Calculated properties

Crystal	Symmetry	Case	Functional	Result
ordered Sn₀.₂₅Ge₁.₇₅C	P3m1, No. 156	-	r2SCAN+rVV10	D(E) averaged from about 0.4 eV below to about 0.4 eV above EF 0.137 states/eV per atom
CsZnAs	C2/m, No. 12	under an applied pressure of 1 GPa	PET-MAD-S 1.6+D3(BJ) (machine-learned potential)	volume 30.3 Å³ per atom
TaCu₂Zn₃	P4/mmm, No. 123	-	GGA-PBEsol	room-temperature resistivity 11.8 μΩ-cm
moncheite (PtTe₂)	-	ε_biax = -2.4% in the (0001) plane, all other strains zero	HSE	D(E) averaged from about 0.2 eV below to about 0.2 eV above EF 0.313 states/eV per atom; ⟨vF⟩ 5.753 10⁵ m/s; E(ε) − E(0) 20.79 meV per atom; avg. in-plane stress (+ = tension) -5.774 GPa